Simulation summary

Task: estimate the HISS result for GeMo2Nb4Si3 in Imma, #74.
Answer: density of states within about 0.4 eV of the Fermi level 0.442 states/eV per atom

Task: estimate the DFT-LDA result for MoNbSe4 in P-3m1, #164 (under uniaxial strain of -2% in the [11-20] direction).
Answer: density of states within about 0.4 eV of the Fermi level 0.406 states/eV per atom

Task: estimate the r2SCAN meta-GGA result for BiGe2Pd8 in C2/m, #12.
Answer: density of states within about 0.4 eV of the Fermi level 0.387 states/eV per atom

Q: What does GAM give for Ca3Nb2O9Ti in P-3m1, #164?
A: The density of states within about 0.4 eV of the Fermi level is 0.246 states/eV per atom.

Q: What does DFT (PBEsol) give for As3Cu4La4P in Imm2, #44 (P = 6 GPa)?
A: The density of states within about 0.4 eV of the Fermi level is 0.619 states/eV per atom.

Task: estimate the DFT (PBEsol) result for Pt2CoNi9 in P4/mmm (on the lattice of Mn2CoNi9).
Answer: density of states within about 0.4 eV of the Fermi level 1.402 states/eV per atom, spin polarisation near the Fermi level -52.60 % and largest spin moment on one atom 1.741 μB

Q: What does BEEF-vdW give for Co3O12SrV4 in Im-3, #204 (using the CaCo3V4O12 cell parameters) (remark: doubtful)?
A: The density of states within about 0.4 eV of the Fermi level is 0.850 states/eV per atom and the spin polarisation near the Fermi level is -23.87 %.

Task: estimate the rev-vdW-DF2+SOC result for Cu2CdSnSe4 (copper cadmium tin selenide) in C2, #5.
Answer: density of states within about 0.4 eV of the Fermi level 0.473 states/eV per atom